DFT results

According to PET-OMat-S+D3(BJ) (machine-learned potential), Cs2CoSeSF (Cm) has a lowest optical phonon at the zone centre (negative if imaginary) of 47.10 cm⁻¹.

According to PET-OMat-S (machine-learned potential), monoclinic NbFe2Co8 (C2/m) has a lowest optical phonon at the zone centre (negative if imaginary) of 120.9 cm⁻¹.